Calculations on VNb3C2N2 (P3m1) with HSE06 yield a mean atomic volume of 10.4 Å3/atom.
With PET-OMat-S (machine-learned potential), we obtain for GaAl$_{2}$P$_{3}$ (I$\bar{4}$m2, tetragonal) (at 2 GPa) a mean atomic volume of 20.4 Å3/atom.
Calculations on Ba$_{2}$MgInZn$_{2}$Ga$_{4}$ (C222, orthorhombic) (-1% biaxial strain in the (001) plane) with PBEsol yield a mean atomic volume of 22.7 Å3/atom.
Calculations on InGa6P5As2 (R3m) with PBEsol yield an E$_{f}$ of -0.33 eV atom⁻¹.
Calculations on Pt$_{2}$Cu$_{3}$ (R$\bar{3}$m, rhombohedral) with LDA (VWN) yield a DOS within ~0.2 eV of E$_{F}$ of 0.376 states/eV per atom.
Calculations on VCuSe$_{2}$ (P6$_{3}$mc, hexagonal) with HISS (remark: doubtful: the run may have ended in a false, metastable or unconverged electronic or spin state) yield an electron band mass of 0.37 m₀.
Calculations on InAl$_{4}$NAs$_{4}$ (Imm2, orthorhombic) with optB88-vdW yield a computed direct gap E$_{g}$,dir of 0.483 eV.
With r2SCAN, we obtain for ZrRuTe (F$\bar{4}$3m, cubic) (+2.4% uniaxial strain along [111]) an elastic strain energy of 5.868 meV/atom and a uniaxial tensile stress (negative in compression) of 3.792 GPa.
Calculations on WTi$_{2}$O$_{6}$ (C2, monoclinic) with r2SCAN yield a DOS within ~0.4 eV of E$_{F}$ of 0.311 states/eV per atom, a spin polarisation in the vicinity of the Fermi level of 39.32 % and a maximum local spin moment of 0.567 Bohr magnetons.
With GAM, we obtain for VWRhPt (Pmmm, orthorhombic) a S-wave velocity of the polycrystalline material of 3.214 km/s and an elastic-constant Debye temperature T$_{D}$ of 434.9 K.
Calculations on ordered ZnSe$_{0.4}$Te$_{0.6}$ (R3m, rhombohedral) with LDA yield an electron band mass of 0.09 m₀.
With r2SCAN, we obtain for ordered Sn$_{0.25}$Ge$_{0.75}$ (P$\bar{4}$m2, tetragonal) (-0.5% biaxial strain in the (001) plane) a computed band gap of 0.00 eV.
Calculations on Hf$_{2}$Al (I4/mmm, tetragonal) with LDA yield a softest optical mode frequency at q = 0 (negative if unstable) of 127.0 cm⁻¹.
With r2SCAN, we obtain for ordered Ge$_{0.75}$Si$_{0.25}$ (P$\bar{3}$m1, trigonal) a mean atomic volume of 22.0 Å3/atom.
With HSE06, we obtain for BaCaCuIn (R3m, rhombohedral) a computed band gap of 0.00 eV.
With BLYP, we obtain for Hf$_{4}$CO (P2/m, monoclinic) a DOS within ~0.2 eV of E$_{F}$ of 0.750 states/eV per atom.
Calculations on Zr$_{6}$Ti$_{4}$ZnAg (I4/mmm, tetragonal) with PBEsol yield a mean atomic volume of 19.2 Å3/atom.
With HSE06, we obtain for NiAuIn (Imma, orthorhombic) a DOS within ~0.2 eV of E$_{F}$ of 0.326 states/eV per atom.
Calculations on SrYAuS$_{3}$ (Cmcm, orthorhombic) with MS1 yield a computed band gap of 1.97 eV.
With rev-vdW-DF2, we obtain for AuSn$_{2}$ (Pnnm, orthorhombic) (+3% biaxial strain in the (010) plane) a DOS within ~0.2 eV of E$_{F}$ of 0.469 states/eV per atom, an elastic strain energy of 5.805 meV/atom and a direction-averaged in-plane stress σ$_{ip}$ (positive for tension) of 0.308 GPa.
With r2SCAN, we obtain for In$_{4}$GeSb$_{2}$Te (I$\bar{4}$2m, tetragonal) (remark: doubtful: the gap is so narrow that the bands may be crossed or inverted) a computed direct gap E$_{g}$,dir of 0.072 eV.
Calculations on KAlS$_{2}$ (C2/c, monoclinic) with LDA yield a hole effective mass (harmonic mean over directions) of 2.180 m₀.
Calculations on AlB$_{3}$N$_{4}$ (P$\bar{4}$3m, cubic) (+3% uniaxial strain along [111]) with GFN1-xTB (tight binding) yield a mean atomic volume of 7.4 Å3/atom.
Calculations on Nb2VN3 (Amm2) with PBEsol yield an a-axis length of 2.787 Å, a lattice constant b of 2.874 Å, a cell length c of 14.88 Å, a calculated density of 7.769 g/cm³ and a mean nearest-neighbour (NN) spacing of 2.146 Å.
With BEEF-vdW, we obtain for TiCo$_{3}$B (Pm$\bar{3}$m, cubic) a mean atomic volume of 10.9 Å3/atom.
Calculations on In3Ga5Se5S3 (P3m1) with HISS yield a computed direct gap E$_{g}$,dir of 2.029 eV.
Calculations on Rb$_{2}$AgRhH$_{6}$ (P$\bar{3}$m1, trigonal) (-3% biaxial strain in the (0001) plane) with r2SCAN (remark: without LO-TO splitting) yield a highest-frequency Γ mode without LO–TO splitting of 1841 cm⁻¹.
Calculations on Cd4TaNbN6 (C2) with r2SCAN yield a calculated density of 7.615 g/cm³, a mean nearest-neighbour (NN) spacing of 2.044 Å, an a-axis length of 10.98 Å, a lattice constant b of 6.362 Å, a cell length c of 5.973 Å and an angle β between the conventional lattice vectors a and c of 122.5 deg.
With MACE-MPA-0 (machine-learned potential), we obtain for KNa$_{2}$BiBr$_{6}$ (R3, rhombohedral) (-0.8% biaxial strain in the (0001) plane) a softest optical mode frequency at q = 0 (negative if unstable) of 39.37 cm⁻¹.
With r2SCAN, we obtain for monoclinic silver carbonate (remark: without LO-TO splitting) a highest-frequency Γ mode without LO–TO splitting of 1515 cm⁻¹.
Calculations on beta-tin (+1.6% biaxial strain in the (100) plane) with HSE06 yield a softest optical mode frequency at q = 0 (negative if unstable) of 45.63 cm⁻¹.
Calculations on Ru3CdSiGe (I4/mmm, #139) (with the lattice vectors of Ru3ZnSiGe) with LDA yield a DOS within ~0.4 eV of E$_{F}$ of 0.551 states/eV per atom.